Calculated properties

reaction Ru(EtCp)(dmpd)(g) + 2 (CH3)3CNH2(g) → Ru(s) + 10 C2H4(g) + 2 HCN(g), dmpd: 2,4-dimethylpentadienyl; RPBE//rev-vdW-DF2 (remark: this method missed its lab check, putting depositions too far uphill); E$_{elec}$(products) − E$_{elec}$(reactants) 7.87 eV; reaction Gibbs energy at 200 °C with all gaseous species at partial pressures of 1 bar -0.21 eV; reaction Gibbs energy at 300 °C with all gaseous species at partial pressures of 1 bar -1.70 eV; reaction Gibbs energy at 400 °C with all gaseous species at partial pressures of 1 bar -3.18 eV
Mo(s) formation from MoO$_{2}$I$_{2}$(g) and 3 CH$_{3}$OH(g) with 3 HCHO(g), 2 H$_{2}$O(g) and 2 HI(g) as by-products; optB88-vdW//rev-vdW-DF2 (remark: this method missed its lab check, putting depositions too far uphill); E$_{elec}$(products) − E$_{elec}$(reactants) 4.25 eV; reaction Gibbs energy at 200 °C with all gaseous species at partial pressures of 1 bar 1.84 eV; reaction Gibbs energy at 300 °C with all gaseous species at partial pressures of 1 bar 1.44 eV; reaction Gibbs energy at 400 °C with all gaseous species at partial pressures of 1 bar 1.04 eV
the reaction Rh(C2H4)2(acac)(g) + 9/4 HCHO(g) → Rh(s) + 7/2 C2H4(g) + 17/4 CO(g) + 11/4 H2(g), acac: acetylacetonate; rev-vdW-DF2 (remark: this method missed its lab check, putting depositions too far uphill); E$_{elec}$(products) − E$_{elec}$(reactants) 4.59 eV; reaction Gibbs energy at 200 °C with all gaseous species at partial pressures of 1 bar -1.29 eV; reaction Gibbs energy at 300 °C with all gaseous species at partial pressures of 1 bar -2.34 eV; reaction Gibbs energy at 400 °C with all gaseous species at partial pressures of 1 bar -3.38 eV